Calculated properties

intermetallic HfPdFeGa (F4̄3m) / MACE-MPA-0 (machine-learned potential) (remark: not the ground state) / lowest Γ-point phonon frequency excluding acoustic modes (imaginary reported as negative): 115.5 cm-1
intermetallic CoNi₂ (Cmcm) / MACE-MPA-0 (machine-learned potential) / lowest Γ-point phonon frequency excluding acoustic modes (imaginary reported as negative): 171.9 cm-1
MoRh2Ga (I4/mmm) / MACE-MPA-0 (machine-learned potential) / lowest Γ-point phonon frequency excluding acoustic modes (imaginary reported as negative): 92.17 cm-1
RbSeO₂F (P2₁/m) / SevenNet-0 (machine-learned potential) / lowest Γ-point phonon frequency excluding acoustic modes (imaginary reported as negative): 33.47 cm-1
intermetallic NiCu₆ (R3̄) / PET-OMat-S (machine-learned potential) / lowest Γ-point phonon frequency excluding acoustic modes (imaginary reported as negative): 144.8 cm-1
rubidium indium sulfide (RbInS₂) (R3̄m) / PET-OMat-S (machine-learned potential) / lowest Γ-point phonon frequency excluding acoustic modes (imaginary reported as negative): 64.54 cm-1
intermetallic SrCa₃Mg₄ (P4/mmm) / vdW-DF-cx / lowest Γ-point phonon frequency excluding acoustic modes (imaginary reported as negative): 66.37 cm-1
Mg₂SiGe₂ (R3m) / PET-OMAD-S (machine-learned potential) / lowest Γ-point phonon frequency excluding acoustic modes (imaginary reported as negative): -75.23 cm-1